{"compound": "single-layer SiTe with the SnS-type structure", "system": "coherent polarization switching at fixed lattice, s = path length over all atoms", "method": "r²SCAN+rVV10", "remark": "not checked against measurements", "polar displacement of the metals along the armchair axis at s = 0.08 Å [Å]": 0.31, "polar displacement of the metals along the armchair axis at s = 0.17 Å [Å]": 0.25, "polar displacement of the metals along the armchair axis at s = 0.26 Å [Å]": 0.18, "polar displacement of the metals along the armchair axis at s = 0.36 Å [Å]": 0.10, "polar displacement of the metals along the armchair axis at s = 0.46 Å [Å]": 0.00}